DFT results

Crystal & Space group & Functional & Distance to the next valence band [eV] \\
\hline
Y3Ag3Bi4 & I-43d & r2SCAN+rVV10 & 0.00 \\
ThMgIr2H6 & R-3m, No. 166 & r2SCAN meta-GGA & 0.00 \\